DFT results

With DFT (PBEsol), we obtain for In2B2N3As (R3m) a formation enthalpy of 0.0 eV per atom. With DFT (r2SCAN), we obtain for CoAu3Ni3 (Imm2) (remark: doubtful: it includes the strain energy of another functional's geometry) a formation enthalpy of 0.1 eV per atom.